Computed values

crystal, space group, theory, remark, oxidative stability limit versus sodium [V], reduction potential vs. Na [V], span of the voltage stability range referenced to Na [V]
GdNa2KBr6, "P2_1, no. 4", r2SCAN+rVV10, the crystal is unstable, 3.48, 1.50, 1.98